Computed values

| crystal | case | method | shortest F–Al bond length at the defect [Å] |
|---|---|---|---|
| sapphire (alumina) | fluorine incorporated on the oxygen sublattice, C1 geometry, q = -1 | RPBE at r2SCAN's lattice | 1.763 |